SiC [P6_3mc, No. 186], interstitial sodium at a (0001) triple Shockley-type stacking fault, (5,3) in Zhdanov notation,, 4H polytype, Zhdanov stacking sequence running towards the silicon face, in the +1 charge state | r2SCAN (VASP) | Bader charge of Na at the lowest-energy site near the middle of the fault 0.7 e | minimum Na–C separation, lowest-energy site near the fault center 2.087 Å
Na substituting for Cu in amorphous Cu50Zr50, average over sites | r2SCAN meta-GGA (remark: a learned potential made the glass) | Bader charge on the Na atom 0.69 e | atomic volume of Na from Bader analysis 8.1 Å3 | magnetic moment of Na 0 μ_B | shortest Na–X distance (X = any atom) 2.63 Å
TiTaN2 [I4_1/amd, No. 141], Na-for-Ta substitution (Na_{Ta}), ordered alloy | r2SCAN meta-GGA | Bader charge on Na 0.81 e | local magnetic moment on Na 0 μ_B | Ω_rel 1.1 Å3 | closest Na-N contact 2.22 Å